Calculated properties

Within DFT-r2SCAN, the $\mathrm{Sb_{In}}$ defect in CuAu-type CuInS$_{2}$ (1 of 8 replaced) is found to have a cell parameter a of 3.953 Å, a c of 5.504 Å, an average distance from the dopant site to its 4 nearest neighbors of 2.653 Å and a ΔV/V (per-atom volumes) of 1.343 %. Within DFT-r2SCAN, the (100) face of RuWO$_{5}$ (Pmma) (5.8 Å slab) is found to have an electronic density of states near the Fermi level (within about 0.2 eV) of 0.618 states/eV per atom. The (001) surface of Ta2MoO6 (P42/mnm) (8.5 Å film) was studied in DFT-HSE06, where its calculated band gap equals 0.0 eV. A neutral Fe vacancy in HfRu2FeC (P4/mmm) (30-atom cell) was studied in DFT-PBEsol, where its electronic density of states near the Fermi level (within about 0.4 eV) equals 0.576 states/eV per atom, its spin polarization ratio near the Fermi energy equals -6.13 %, its total spin moment m$_{s}$ of the cell equals 1.011 μ_B and its maximum site-projected spin moment equals 0.624 μ_B. Within DFT-PBEsol, Zr$_{2}$ZnPd$_{8}$Ag (I4mm) (far configuration) (remark: doubtful: the result may have an error that comes from the set-up or the analysis) is found to have a binding energy E$_{b}$ of the defect pair (negative for attraction) of -0.886 eV. Within DFT-r2SCAN, the $\mathrm{Sn_{In}}$ defect (next to 1 As and 3 Sb) in ordered In$_{0.5}$Al$_{0.5}$As$_{0.5}$Sb$_{0.5}$ (P3m1) (1 of 8 replaced) is found to have a calculated widest DOS gap near the Fermi level E$_{F}$ of 0.280 eV and a calculated occupied-unoccupied gap of 0.000 eV. The neutral $\mathrm{Pt_{i}}$ defect in ScPtGe (Pnma) (24 atoms per supercell, pure elements as reference) was studied in DFT-HSE06 (remark: doubtful: it includes the strain energy of another functional's geometry), where its formation energy equals 1.4 eV. Within DFT (LDA), Cu substituting for Ni in Ru2PtNiAl4 (P4/mmm) (1 in 4) (remark: doubtful: it includes the strain energy of another functional's geometry) is found to have a substitution energy of 0.8 eV.